Simulation summary

| formula | symmetry | case | method | remark | result |
|---|---|---|---|---|---|
| HfO2 | Pca21 | Mg on Hf's site next to Si on Hf's site, charge -3, spin 1/2, about C1 symmetry, nucleus: O with 3 Hf at 2.04 to 2.14 Å, 2.82 Å from the atom with the most spin | HSE06 hybrid DFT | the electron may be partly the host's own | ¹⁷O isotropic hyperfine coupling constant -23.0 MHz; axial component of the ¹⁷O hyperfine tensor, (A∥ − A_iso)/2 -3.25 MHz; eQV_zz/h at the ¹⁷O nucleus 1.70 MHz; asymmetry parameter of the electric-field-gradient (EFG) tensor 0.68; spin density integrated over the atom's Voronoi cell 0.039 electrons; s-projected spin magnetization within the atom's PAW sphere 0.003 electrons |
| α-aluminium oxide | R-3c | interstitial Pt, charge +1, spin 1/2, about C1 symmetry, nucleus: O with 4 Al at 1.91 to 2.06 Å and 1 Pt at 2.23 Å, 2.23 Å from the atom with the most spin | DD-PBE0 on HSE06 geometries | - | ¹⁷O isotropic hyperfine coupling constant -66.3 MHz; axial component of the ¹⁷O hyperfine tensor, (A∥ − A_iso)/2 -13.9 MHz; eQV_zz/h at the ¹⁷O nucleus 2.34 MHz; spin density integrated over the atom's Voronoi cell 0.083 electrons |